Simulation summary

1. cubic Y2O3 [Ia-3], Ca on Y's site next to N on O's site, charge +1, spin 1/2, on the Y site with 6 O at a mean 2.28 Å, about C1 symmetry, nucleus: O with 4 Y at 2.27 to 2.33 Å, 2.89 Å from the atom with the most spin: r2SCAN on HSE06 geometries (remark: in a test radical the isotropic part was over 25% off the all-electron value) isotropic ¹⁷O hyperfine constant A$_{iso}$ -4.95 MHz, anisotropic ¹⁷O hyperfine coupling constant b (A∥ = a + 2b) -3.62 MHz
2. amorphous form of InGaZnO$_4$, In atom (neighbours O at 2.14, 2.15, 2.16, 2.18, 2.19 and 2.20 Å; nearest metal Zn at 2.95 Å; 3.23 Å from the defect) at an O vacancy with one H 2.7 Å away (charge 0; as H on metal; the missing O was bonded to 1 In, 1 Ga and 1 Zn; the metals nearest to the vacant site are In at 2.0 Å, Zn at 2.1 Å, Zn at 2.3 Å, Zn at 3.1 Å and In at 3.2 Å): HSE06 on r2SCAN geometries (remark: a learned potential made the glass; the structure isn't a minimum in HSE06; it may ionize in a larger cell; this form is never the stable one in HSE06) N$_s$↑ − N$_s$↓ in the atom's PAW sphere 0.004 electrons, atomic p spin population (PAW sphere) 0.000 electrons, d component of the site-projected spin magnetisation (PAW sphere) 0.000 electrons
3. HF adsorbate on the IrAl(110) slab with mixed Al–Ir termination and a pre-existing F adlayer of 11.7 atoms/nm², 1.02 nm² cell: RPBE//rev-vdW-DF2 (remark: the same calculation in rev-vdW-DF2 missed its lab check on clean surfaces; the surface itself rearranges; the layer rearranges into a lower form than its reference; may include a further rebuilding of the surface) adsorption energy E$_{ads}$ (negative = bound) -0.13 eV, ΔE$_{ads}$ relative to the clean surface (positive = weaker adsorption) -0.13 eV
4. non-polar orthorhombic (Pbcn) HfO2 with Ba on 3.12% of the cation sites and Nb on 6.25% of the cation sites, stress-free, one quasi-random Hf29Nb2BaO64 cell: HSE06 on r2SCAN+rVV10 geometries (remark: not checked against measurements) calculated energy band gap (counting any defect levels) 4.9 eV
5. CH3CHI adsorbed on Mo(110) precovered with 10.7 O per nm², 1.12 nm² cell: rev-vdW-DF2 (remark: this method missed its lab check on clean surfaces; the layer rearranges into a higher form than its reference, and a lower one may exist; an adsorbed state may be short-lived; the layer has a lower arrangement that the search missed) formation energy referenced to gas-phase CH$_4$, HI and H$_2$ 0.81 eV
6. magnesium and tantalum co-doped Hf$_{0.5}$Zr$_{0.5}$O$_2$, monoclinic P21/c polymorph, 6.25% and 12.5% of cation sites respectively, stress-free, one quasi-random Hf13Zr13Ta4Mg2O64 cell: r2SCAN+rVV10 (remark: not checked against measurements) polycrystalline bulk modulus in the Hill approximation 178 GPa, VRH shear modulus 95 GPa
7. amorphous In-Ga-Zn oxide (In:Ga:Zn = 10:1:1), Ga atom (bonded to 5 O at 1.91 to 2.02 Å), defect-free, quenched sample 6: DFT (r2SCAN) (remark: such values missed their lab check; a learned potential made the glass; the sign means little, as η is near 1) quadrupole interaction constant C_Q of the ⁷¹Ga nucleus 18.8 MHz, η$_Q$ 0.91
8. an O vacancy with 2 N in place of 2 O beside it near the interface of amorphous La2O3 on amorphous SiO2, 1.8 Å into the amorphous La2O3 from interface 1: hybrid DFT (HSE06) (remark: one site in one model; involves a charge at which two N have bonded as N2 or its anion; the defect moves or rebonds away from this site; this method missed its lab check) isotropic La-139 hyperfine coupling constant of the atom with the largest spin density, charge state +1 340.0 MHz
9. amorphous In-Zn oxide (In:Zn = 1:1), O atom (bonded to 1 In and 2 Zn; 3.56 Å from the defect) at an O vacancy (charge +2; the missing O was bonded to 1 In and 2 Zn; nearest metals Zn at 2.0 Å, In at 2.1 Å, Zn at 2.4 Å, Zn at 3.4 Å and Zn at 3.4 Å): DFT (r2SCAN) (remark: such values missed their lab check; a learned potential made the glass; includes a lasting rearrangement of the glass) ¹⁷O quadrupole coupling C_Q (eQV_zz/h) 4.78 MHz, η$_Q$ 0.15
10. V_Ga near the Al$_2$SiO$_5$/(0001)-oriented GaN interface, 6.1 Å into the GaN from interface 1, the Ga face, (0001), of GaN against Al2SiO5, at a site bonded to 4 N: TASK (remark: one site in one model; a metastable level in HSE06; a broken-symmetry spin state; the same calculation in HSE06 missed its lab check) +1/0 CTL relative to the GaN VBM 0.04 eV
11. O vacancy with added F near the interface of SiO$_2$ on the polar faces of 4H-SiC, 3.1 Å into the amorphous SiO2 from interface 1, the Si face, (0001), of 4H-SiC against SiO2: DFT (r2SCAN) (remark: one site in one model; shallow levels aren't counted) thermodynamically stable charge state with E$_F$ at the 4H-SiC valence band maximum 1 e, equilibrium defect charge with E$_F$ aligned to the bottom of the conduction band of 4H-SiC -1 e
12. amorphous Si$_{40}$O$_{70}$ (SiOₓ, x = 1.75), reaction Si-Si + HBr → Si-Br + H-Si of one molecule with one Si-Si bond, at one 2.37 Å bond picked for a low transition state, with the attacked Si bonded to 3 O and 1 Si, and the leaving Si to 3 O and 1 Si at angles of 107°, 110° and 112° to the bond: PBE0-D3(BJ) on r2SCAN+rVV10 geometries (remark: the same calculation in r2SCAN+rVV10 missed its lab check on reaction energies; the glass is a bond-switching model) ΔE$_{rxn}$ (vs. free molecule + empty glass, negative = favourable) -0.87 eV
13. reaction Ti(CH3CH(CH3)O)* + H* → Ti* + CH3CH(CH3)OH* on Si/Ti-terminated Ti5Si3(0001): harmonic transition-state theory on RPBE//rev-vdW-DF2 (remark: the program warned about an electronic state; the saddle is only one stage's, and another may be higher; DFT didn't follow the whole path) log10 of the forward rate constant in s⁻¹ at 200 °C, per site at unit coverages -12.3, log10 of the forward rate constant in s⁻¹ at 300 °C, per site at unit coverages -7.8, log10 of the forward rate constant in s⁻¹ at 400 °C, per site at unit coverages -4.6, common logarithm of the rate constant of the back reaction in s⁻¹ per site, at 300 °C and unit coverages 11.6
14. Ir(cyclo-CCHCHCHCH)(C$_2$H$_4$)$_2$* → Ir(C$_2$H$_4$)$_2$* + cyclo-CCHCHCHCH* on Ir(100): RPBE//rev-vdW-DF2 (remark: this method puts whole depositions too far uphill; an adsorbate's ring lies on the surface, and has nearly left its metal; a bond is so stretched that an adsorbate may be little more than its pieces) Δ$_r$E for separately adsorbed species -0.23 eV
15. Si_Hf defect near the interface between amorphous HfO$_2$ and the amorphous InGaZn$_4$O$_7$ beneath it, 2.5 Å into the amorphous HfO2 from interface 1, at a site bonded to 7 O: hybrid DFT (HSE06) (remark: one site in one model; a metastable level; includes a wider rearrangement of the stack; not converged with the cell's size; this method missed its lab check) thermodynamic transition level ε(+1/0) relative to the valence band maximum of amorphous InGaZn$_4$O$_7$ 1.36 eV, depth of the (+1/0) defect level below the conduction band edge of amorphous InGaZn$_4$O$_7$ 1.11 eV, thermodynamic transition level ε(+1/0) relative to the valence band maximum of amorphous HfO$_2$ 1.13 eV, depth of the (+1/0) defect level below the conduction band edge of amorphous HfO$_2$ 4.42 eV
16. cassiterite (tin dioxide), Sc$_\text{Sn}$, in its lowest form at each charge: HSEsol (remark: not checked against measurements) relaxation volume in charge state 0 2.9 Å3